Crystal	Case	Method	Remark	EF − EC (undoped host with the same number of electrons in jellium) [eV]
4H-SiC (P63mc) with As on 1.56% of the Si sites (7.6×10²⁰ cm⁻³)	periodic array of neutral dopants, site beside 4 C (quasi-cubic), at the undoped r2SCAN lattice, site symmetry 3m, no spin-orbit coupling	TASK on r2SCAN geometries	not checked against measurements; another form is close in energy, and other methods may prefer it	0.337